Computed values

r2SCAN predicts that H interstitial in an a-HfO2/a-SiO2 stack sandwiched between TiN(001) electrodes, with an excess of 1.7 O atoms per nm² (4.0 Å from the electrode's outer plane at interface 1 (with the amorphous HfO2), in the amorphous HfO2, 8.6×10¹³ per cm²) (remark: one site in one model; includes a wider rearrangement of the stack; another form of the defect shifts it differently; only its sign was checked against measurements) has an electron barrier shift (positive for an increase in effective work function) of 0.00 eV. r2SCAN gives Nb on Hf's site in a stack of amorphous HfO2 between TiN(001) electrodes (at interface 1, 2.1 Å away from the last atomic plane of the electrode, bonded to 1×N and 5×O, 8.6×10¹³ cm⁻²) (remark: one site in one model; only its sign was checked against measurements) an electron barrier shift (positive for an increase in effective work function) of 0.10 eV.